First-principles data

Q: What does r2SCAN + transition-state theory with r2SCAN vibrations give for the silicon vacancy (V_Si) in IrSi in Pnma (remark: this method missed its lab check on diffusion in compounds; the perfect crystal would probably distort at 0 K; a lower path may exist; the crystal distorts easily, so it may depend on the cell; an unusually small prefactor, for which the harmonic approximation is untested)?
A: The log10 of the defect's own diffusion coefficient in cm²/s at 300 °C (along c) is -16.5.

Q: What does PBE0-D3(BJ)//ωB97X-D3(BJ) give for the gas-phase dissociative ionization e⁻ + HfCp(NMe2)3 → Hf(NMe2)3⁺ + Cp + 2 e⁻ (remark: not checked against measurements)?
A: The thermochemical threshold energy at 0 K is 9.46 eV.

Task: estimate the PBE0-D3(BJ)/SMD//B3LYP-D4 result for the aqueous cleavage of the Si-Cl bond of SiH(SiH3)2-Cl (a cluster model of silicon after a halogen's etch) by OH⁻ (3 further explicit waters, etchant at 1 mol/L, direct path with no adduct) (remark: this method missed its lab check; rough, as its top isn't a saddle).
Answer: Gibbs energy barrier at 25 °C (largest rise from the reactants or any minimum reached first) 40.2 kJ/mol and log10 of the Eyring rate per bond in s⁻¹ (25 °C, 1 mol/L of etchant) 5.7

Q: What does RPBE ΔSCF on r2SCAN+rVV10 geometries give for a Ga atom (in Cl2Ga; bonded to 2 Cl, and to 2 Si of the surface) of reacted GaCl3 (split into Cl2Ga (on Ni and Si) and Cl (on Si)) on bare NiSi(010), in the setting Pnma, whose b is the shortest axis (coverage 0.89 per nm²) (remark: its lab check passed, but had no case like this; the thin slab distorts; the surface is metastable, as it has a lower form; its calibration, in a metal, may not carry over; other products may be lower)?
A: The core-level Ga 2p3/2 binding energy (from the Fermi level, calibrated to one measured line) is 1116.41 eV.

Q: What does r2SCAN+rVV10 give for one Cl2 molecule in PSG with a 1:8 P:Si atomic ratio (modeled as Si32P4O74) (at one cell's bottleneck, in a ring of 9 Si and 9 O atoms, centred 1.74 Å from the nearest atom of the undisturbed glass, closest contact Cl to O 2.64 Å, at the transition state) (remark: the glass is a bond-switching model)?
A: The harmonic wavenumber of the guest with the glass held still (highest mode) is 520 cm-1, the harmonic wavenumber of the guest with the glass held still (2nd highest mode) is 250 cm-1, the harmonic wavenumber of the guest with the glass held still (3rd highest mode) is 180 cm-1, the harmonic wavenumber of the guest with the glass held still (4th highest mode) is 170 cm-1 and the harmonic wavenumber of the guest with the glass held still (5th highest mode) is 110 cm-1.

Task: estimate the r2SCAN on HSE06 geometries result for the vacancy-fluorine pair (V_Al–F_O) in alpha-Al2O3 in R-3c (charge 0, spin 1, about C1 symmetry, nucleus: Al with 6 O at 1.84 to 2.00 Å, 1.87 Å from the atom with the most spin) (remark: the isotropic part lacks core polarization).
Answer: isotropic ²⁷Al hyperfine coupling a -9.78 MHz and axial ²⁷Al hyperfine coupling b (A∥ = a + 2b) 0.46 MHz

Q: What does B2GP-PLYP-D3(BJ)//ωB97X-D3(BJ) give for the vapor-phase elimination of atomic O from WO2(NH2)2 to give WO(NH2)2 (remark: not checked against measurements)?
A: The bond dissociation energy at 0 K is 7.33 eV.

Task: estimate the RPBE//rev-vdW-DF2 result for H atom transfer from adsorbed COOH to the Si-terminated Mo3Si(110) surface, leaving CO2*.
Answer: activation barrier from the adsorbed reactant 1.14 eV

Task: estimate the r2SCAN+rVV10 result for wurtzite Al0.67Sc0.33N in which Zn replaces 12.5% of the cations and 4.17% of the N sites are left vacant for charge compensation (stress-free, one quasi-random Al26Sc16Zn6N46 cell, lowest unconstrained path found for polarization reversal in 48 formula units) (remark: not checked against measurements).
Answer: switching barrier 34.4 meV per formula unit

Q: What does r2SCAN+rVV10//rev-vdW-DF2 give for the reaction Co(CH3N(CH2)CH2CH2N(CH3)CH3)* → Co* + CH3N(CH2)CH2CH2N(CH3)CH3* on Co/Si-terminated CoSi(100) (remark: the same calculation in rev-vdW-DF2 missed its lab check; the energy of spin polarization is rev-vdW-DF2's; may be too high, as its change with spin is borrowed; DFT didn't follow the whole path; the slab's lower magnetic state isn't used)?
A: The activation barrier from the adsorbed reactant is 2.39 eV.

Task: estimate the CCSD(T)//ωB97X-D3(BJ) result for the gas-phase electron-impact dissociative ionization e + SiCl3I → SiCl3⁺ + I + 2e (remark: not checked against measurements).
Answer: thermochemical threshold energy at 0 K 10.89 eV

Q: What does HSE06-D3(BJ)//r2SCAN+rVV10 give for the etch step (*O)SiF3 + HCl(g) + H2O(g) → *OH + H2O(g) + SiClF3(g) (HCl breaking the last Si-O back bond, with H2O as the proton's relay; once the site has reacted with 1 HF) on hydroxylated α-quartz SiO2(0001) (9.7 geminal silanols/nm²) (1.44 nm² cell) (remark: r2SCAN+rVV10 missed its lab check on barriers; a better way to the gas may need less; a proton is already shared or passed in the adsorbed state)?
A: The overall barrier (largest rise from any state to a later one, desorption included) is 1.67 eV.

Q: What does rev-vdW-DF2//r2SCAN+rVV10 give for the reaction O-H* + hexyne → O-(hexyne·H)* (hexyne = 3-hexyne) on a-HfO2 with a surface OH coverage of 6.7 per nm² (1.19 nm² cell) (remark: not checked against measurements; one patch of a glass that a learned potential made)?
A: The reaction energy (from the separated reactants to the adsorbed products) is -1.78 eV.

Q: What does DFT-r2SCAN give for three-coordinated Si defect (2 × Si, 1 × O neighbors) near the interface of Si(001) with a SiO2/HfO2 stack, SiO2 next to the Si (0.5 Å into the Si from interface 4, the lower (001) face of Si against SiO2) (remark: one site in one model; shallow levels aren't counted)?
A: The stable charge across the gap of Si is 0.00 e.

Task: estimate the transition-state theory on PBE0-D3(BJ) result for the gas-phase reaction InMe2(OiPr) → InHMe2 + Me2CO (remark: not checked against measurements).
Answer: log10 of the high-pressure rate constant in s⁻¹ (200 °C) 2.1, log10 of the high-pressure rate constant in s⁻¹ (300 °C) 4.0 and log10 of the high-pressure rate constant in s⁻¹ (400 °C) 5.4

Q: What does LAK on r2SCAN geometries give for an O atom (bonded to 1 In, 1 Ga and 2 Zn; 2.91 Å from the defect) at an O vacancy (charge 0; the missing O was bonded to 2 In, 1 Ga and 1 Zn; nearest metals In at 2.0 Å, In at 2.1 Å, Ga at 2.4 Å, Zn at 2.4 Å and In at 3.2 Å) in InGaZnO4 (amorphous) (remark: such values missed their lab check; a learned potential made the glass; the sign means little, as η is near 1)?
A: The quadrupole coupling C_Q of ¹⁷O is 1.41 MHz.

Q: What does rev-vdW-DF2 with HSE06 band edges give for Sr on C's site in 4H-SiC in P63mc (on the 2a site with 4 Si neighbours at a mean 1.89 Å, with the pure elements as reservoirs) (remark: a lower state may be missing; not converged with the cell's size; not checked against measurements)?
A: The formation energy with Fermi level in mid gap is 10.38 eV and the most stable charge with Fermi level in mid gap is 2 e.

Task: estimate the r2SCAN+rVV10 result for As-substituted 2H-WS2 (P63/mmc, 2.08% of S replaced, N_As = 7.7×10²⁰ cm⁻³) (bulk layered crystal, periodic array of neutral dopants, at the undoped r2SCAN+rVV10 lattice, site symmetry 3m) (remark: not checked against measurements).
Answer: mean nearest-neighbor distance of As 2.537 Å, displacement of As from the lattice site 0.19 Å and mean nearest-neighbor distance of the replaced atom in the undoped host 2.409 Å

Q: What does scalar-relativistic ωB97M-V give for an isolated pair of neutral Se and Re atoms (lowest electronic state found, relative to the separate atoms) (remark: not checked against measurements)?
A: The interaction energy (0.8 Å apart) is 517.9 eV and the interaction energy (0.9 Å apart) is 318.6 eV.

Task: estimate the DFT (LDA) result for a 4-layer stack of InSe in AbbA BccB AbbA BaaB stacking (sites lettered from the bottom, anions in capitals) (remark: not checked against measurements).
Answer: mean electrostatic potential at layer 2's atoms minus layer 1's (from the bottom) 1.8 mV, mean electrostatic potential at layer 3's atoms minus layer 2's (from the bottom) 15.3 mV and mean electrostatic potential at layer 4's atoms minus layer 3's (from the bottom) -22.0 mV

Q: What does r2SCAN-D4//ωB97X-D3(BJ) give for gaseous TaCl2I⁻ (quartet, anion of: dichloroiodotantalum)?
A: The electronic energy of the doublet relative to the quartet is 0.29 eV.

Task: estimate the HSE06//r2SCAN+rVV10 result for (0001)-oriented β-phase Si3N4 with surface densities of 6.0 F/nm² and 6.0 NH/nm², onto which 2.7 HF/nm² have then adsorbed (1.50 nm² cell) (remark: a rebuilt layer, which a real surface needn't reach).
Answer: shift of the vacuum level from the unmodified surface (against the potential deep in the slab) -0.03 eV

Q: What does ωB97X-D3(BJ) give for the transition state of the gas-phase reaction CoCp(CO)2 + Si(CH3)(OSiH3)3 → Co(CH3)(CO)2 + Si(OSiH3)3(cyclo[CHCHCHCHCH]) (singlet path, step 1 of 2; second reactant: a molecular model of a methyl; surface modeled: a low-k organosilicate)?
A: The magnitude of the imaginary frequency is 78 cm-1, the Co-Si distance (additional bond between the two reactants) is 2.31 Å, the Co-Si Mayer bond order (additional bond between the two reactants) is 0.52 and the total Hirshfeld charge on the first reactant's atoms is 0.01 e.

Task: estimate the rev-vdW-DF2 on r2SCAN+rVV10 geometries result for the reaction Si-N + NH3 → Si-NH2 + H-N of one molecule with one Si-N bond in amorphous SiBCN with 8% H (modelled as Si28B24N54C8H10) (at one 1.71 Å bond picked for a low transition state, with the attacked Si bonded to 2 N and 1 C, and the leaving N to 3 Si at angles of 112° and 114° to the bond) (remark: barely checked against measurements; the glass is a bond-switching model; this glass's gap and easiest reactions may be those of defects; probably about 0.2 eV too low, to judge by coupled cluster on molecules; the attacked bond doesn't fully break).
Answer: transition-state energy (relative to the free gas and the empty glass) -0.29 eV and activation barrier (from the molecule's lowest state beside the bond) 1.41 eV

Task: estimate the DFT-HSE06 result for an O vacancy with added N near the interface of orthorhombic Hf0.5Zr0.5O2(100) on amorphous SiO2 (0.7 Å into the orthorhombic Hf0.5Zr0.5O2 from interface 1) (remark: one site in one model; this method missed its lab check).
Answer: isotropic N-14 hyperfine coupling of the atom with the most spin (charge state +2) 30.6 MHz

Q: What does ωB97M-V//ωB97X-D3(BJ) give for the gas-phase reaction Si(OCH3)3(CH2CH2CH3) + Si(OH)2(OSiH3)2 → Si(OCH3)2(CH2CH2CH3)(OSi(OH)(OSiH3)2) + CH3OH (second reactant: a molecular model of a geminal silanol; surface modeled: silica) (remark: not checked against measurements)?
A: The activation enthalpy at 298 K (from separated reactants, singlet path) is 52.1 kJ/mol.

Task: estimate the r2SCAN+rVV10 result for the polar o-phase of ZrO2 (Pca2₁) ((001) film at +2% biaxial strain, uniform polarization reversal with the polar and spacer layers swapping roles) (remark: not checked against measurements).
Answer: switching barrier 40.3 meV per formula unit and spontaneous polarization (half the charge switched along c) 45.5 μC/cm²

Q: What does r2SCAN+rVV10 give for a C atom (bonded to 3 H and Si; one of 3 alike) of intact adsorbed SiMe3Cl on TiN(100) (clean surface) (coverage 0.86 per nm²) (remark: at best metastable, as a reacted form is lower)?
A: The shortest bond length C-H is 1.09 Å, the longest bond length C-H is 1.10 Å, the bond length C-Si is 1.86 Å and the height above the adsorbate-free surface's top heavy atom is 2.9 Å.

Q: What does HSE06 on r2SCAN+rVV10 geometries give for multilayer MoSe2 with 5 layers in AbA-CaC-AbA-CaC-AbA registry (sites lettered from the bottom, anions in capitals) (remark: not checked against measurements)?
A: The conduction band minimum relative to the vacuum above (at 0.56 of the way from Γ to K) is -3.935 eV, the share of the conduction band minimum on layer 1 from the bottom is 8 %, the share of the conduction band minimum on layer 2 from the bottom is 27 %, the share of the conduction band minimum on layer 3 from the bottom is 29 %, the share of the conduction band minimum on layer 4 from the bottom is 27 % and the share of the conduction band minimum on layer 5 from the bottom is 8 %.

Task: estimate the HSE06-D3(BJ)//r2SCAN+rVV10 result for the etch step (*Ge)(*GeH)2GeH + MeOH(g) → (*Ge)(*GeH)2Ge(OCH3) + H2(g) (MeOH replacing H) on H-terminated Ge(110) (one H per surface Ge atom) (1.36 nm² cell) (remark: its k-points omit Γ, so the gap may be too wide).
Answer: lowest unoccupied level of the slab (after the step, with any gaseous product gone, relative to vacuum) -2.54 eV

Task: estimate the DFT-PBEsol result for In-substituted wurtzite AlN (33.3% cation-site substitution) ((0001) film at +3% biaxial strain, one quasi-random Al32In16N48 cell) (remark: not checked against measurements).
Answer: longitudinal sound speed along c at open circuit 7.73 km/s

Q: What does r2SCAN on r2SCAN+rVV10 geometries give for an F atom (bonded to C; one of 3 alike) of intact adsorbed CF3COOH on NiAl(110) (clean surface) (coverage 1.08 per nm²)?
A: The Bader charge of F (ground state) is -0.68 e, the Bader charge of F (with the core hole, counting its charge) is 0.04 e, the adsorbate's gain of Bader electrons with the core hole (which overstates the charge transfer) is 0.35 and the range of the initial-state F 1s shifts over the like atoms (highest less lowest) is 0.13 eV.